First-principles data

[r2SCAN+rVV10] AlN (0001) face covered with adsorbed hydrogen, reaction H2O(g) + H* → OH* + H2(g) (exchange with a surface group; the molecule's H atom bonds to the surface group's H atom, and the rest of the molecule stays on the surface) at a surface Al atom, three out of four top-layer atoms carry H, 1.00 nm² simulation cell (remark: the saddle covers only a later part of the step; the saddle may be that of another motion): Bader partial charge of the reacting aluminum atom at the transition state = 2.48 e, Bader partial charge of the reacting oxygen atom at the transition state = -1.45 e
[r2SCAN+rVV10] α-cristobalite SiO2(101) at a hydroxyl coverage of 4.9 nm⁻² (one OH per silanol Si), reaction O-AlCl2* + H2O2 → O-AlCl(OOH)* + HCl (co-reactant's ligand exchange; following O-H* + AlCl3 → O-AlCl2* + HCl; the grafted Al is bonded to one O and one OH of the surface), 1.63 nm² surface cell (remark: charges from the smooth valence density): AIM charge of the reacting Al atom in the transition structure = 2.47 e, AIM charge of the reacting Cl atom in the transition structure = -0.70 e, AIM charge of the reacting O atom in the transition structure = -0.84 e, AIM charge of the reacting H atom in the transition structure = 0.66 e
[r2SCAN+rVV10] hydroxyl-covered α-Al2O3(0001) surface bearing 15.3 bridging OH groups nm⁻², reaction O-AlEt2* + H2O2 → O-AlEt(OEt)* + H2O (oxidant's insertion; following O-H* + AlEt3 → O-AlEt2* + C2H6; the grafted Al is bonded to one O and one OH of the surface), surface cell area 1.37 nm²: Bader partial charge of the reacting aluminum atom at the transition state = 2.51 e, Bader partial charge of the reacting carbon atom at the transition state = -0.47 e, Bader partial charge of the reacting hydrogen atom at the transition state = 0.61 e